Compound; Symmetry; Theory; Compression modulus [GPa]
MgSc3Co2; P4/mmm; DFT-PBEsol; 75